Simulation summary

CF₂ on C-precovered Ru(0001) (3.9 C/nm²), surface cell area 1.02 nm²
functional: RPBE//rev-vdW-DF2
remark: the same calculation in rev-vdW-DF2 missed its lab check on clean surfaces; the search may have missed a lower arrangement of the layer
formation energy (against HF(g), CH4(g) and H2(g)): 2.85 eV
change in adsorption energy from the clean surface (positive if weaker): 0.11 eV